When Au₂Ni₇ in P-31m, no. 162 is calculated with PBEsol+DMFT, the largest persistent d-electron local moment in the paramagnet is 0.386 μB, the largest unscreened (instantaneous) d-shell local moment is 1.034 μB and the mass enhancement factor is 2.604.
We ran PBEsol+DMFT on CoAl6 in R-3m and found that its largest persistent d-electron local moment in the paramagnet is 0.339 μB, its largest unscreened (instantaneous) d-shell local moment is 1.400 μB and its mass enhancement factor is 1.394.
When WTi₄C₄N in R-3m, no. 166 is calculated with PBEsol+DMFT, the largest persistent d-electron local moment in the paramagnet is 0.047 μB, the largest unscreened (instantaneous) d-shell local moment is 1.507 μB and the mass enhancement factor is 1.076.
When CdNiC₆N₆ in Fm-3m, no. 225 is calculated with PBEsol+DMFT, the largest persistent d-electron local moment in the paramagnet is 0.025 μB and the largest unscreened (instantaneous) d-shell local moment is 1.072 μB.
We ran PBEsol+DMFT on Sn₂Co in I4/mcm, no. 140 and found that its largest persistent d-electron local moment in the paramagnet is 0.170 μB, its largest unscreened (instantaneous) d-shell local moment is 1.394 μB and its mass enhancement factor is 1.360.
We ran PBEsol+DMFT on VMo2O8 in P-3m1 and found that its largest persistent d-electron local moment in the paramagnet is 0.870 μB and its largest unscreened (instantaneous) d-shell local moment is 1.537 μB.
When NiPt₃Fe₄ in Pmmm, no. 47 is calculated with PBEsol+DMFT, the largest persistent d-electron local moment in the paramagnet is 2.660 μB and the largest unscreened (instantaneous) d-shell local moment is 2.864 μB.
When CaNiO2 in Pmmn (at 2 GPa) is calculated with PBEsol+DMFT, the largest persistent d-electron local moment in the paramagnet is 1.892 μB and the largest unscreened (instantaneous) d-shell local moment is 1.923 μB.